Simulation summary

## AgAsO6Te (P-31c), native O interstitial (O_i)
DD-RSH-CAM results
remark: further charges may be stable
transition level (0/−2) above Ev: 3.78 eV
transition level (0/−2) below Ec: 0.03 eV

## CuEr3S7Sn (P63), vacant S site (Va_S), 6c site (0.08, 0.56, 0.25)
DD-RSH-CAM results
remark: further charges may be stable; 4f levels left out
transition level (+2/0) above Ev: 1.15 eV
transition level (+2/0) below Ec: 1.72 eV

## α-gallium nitride, Mn replacing Ga neighboring C replacing Ga (Mn_Ga–C_Ga)
HSE results
triple donor level (+3/+2) above Ev: 0.47 eV
triple donor level (+3/+2) below Ec: 2.72 eV
double donor level (+2/+1) above Ev: 0.70 eV
double donor level (+2/+1) below Ec: 2.49 eV
donor level (+1/0) above Ev: 1.16 eV
donor level (+1/0) below Ec: 2.03 eV

## MgHgS2 (P3m1), S on Hg's site
r2SCAN with HSE06 band edges results
remark: further charges may be stable
double donor level (+2/+1) above Ev: 0.60 eV
double donor level (+2/+1) below Ec: 1.13 eV
donor level (+1/0) above Ev: 0.92 eV
donor level (+1/0) below Ec: 0.81 eV
transition level (0/−2) above Ev: 1.44 eV
transition level (0/−2) below Ec: 0.29 eV

## ordered Hf0.5Zr0.5O2 (Pc), Sc replacing Hf neighboring La replacing Hf (Sc_Hf–La_Hf), ordered alloy
r²SCAN results
remark: the host may rearrange around La_Hf–Sc_Hf(+1); the host may rearrange around La_Hf–Sc_Hf(0)
donor level (+1/0) above Ev: -0.05 eV

## NASICON-type rubidium zirconium phosphate, vacant Zr site (Va_Zr)
HSE results
transition level (0/−2) above Ev: 2.20 eV
transition level (0/−2) below Ec: 4.12 eV
triple acceptor level (−2/−3) above Ev: 2.76 eV
triple acceptor level (−2/−3) below Ec: 3.57 eV
transition level (−3/−4) above Ev: 2.80 eV
transition level (−3/−4) below Ec: 3.53 eV

## diamond (carbon), B substitutional neighboring a B substitutional (B_C–B_C)
HSE results
acceptor level (0/−1) above Ev: 1.35 eV
acceptor level (0/−1) below Ec: 3.96 eV
double acceptor level (−1/−2) above Ev: 2.73 eV
double acceptor level (−1/−2) below Ec: 2.57 eV

## CdMg2S3 (Fdd2), F replacing S (F_S), Wyckoff 16b, (x, y, z) = (0.01, 0.08, 0.88)
HSE results
transition level (+1/−1) above Ev: 2.73 eV
transition level (+1/−1) below Ec: 0.84 eV